Calculated properties

According to the study of a defect in DD-RSH-CAM (with r2SCAN's lattice and size correction), Al$_\text{i}$ in GaN has a deepest defect level from the nearest band edge (DD-RSH-CAM) of 0.51 eV.

According to a hydrogen-like model (on r2SCAN+rVV10's band mass), H$_\text{i}$ in Cd$_2$Sn$_2$AsP$_3$ (space group C2, No. 5) (remark: a hydrogen-like estimate) has a deepest defect level from the nearest band edge (DD-RSH-CAM) of 0.01 eV and an interstitial H donor level below the CBM (DD-RSH-CAM) of 0.01 eV.

According to the study of a defect in DD-RSH-CAM (with r2SCAN+rVV10's lattice and size correction), Fe$_\text{i}$ in ordered ZnTe$_{0.75}$Se$_{0.25}$ (space group P$\bar{4}$3m, No. 215) has a deepest defect level from the nearest band edge (DD-RSH-CAM) of 0.86 eV.

According to the study of a defect in DD-RSH-CAM (with r2SCAN+rVV10's lattice and size correction), V$_\text{S}$ in NdSBr (space group P2$_1$/c, No. 14) (remark: 4f levels left out) has a deepest defect level from the nearest band edge (DD-RSH-CAM) of 1.44 eV and an E$_C$ − E$_D$ of the anion vacancy (DD-RSH-CAM) of 0.88 eV.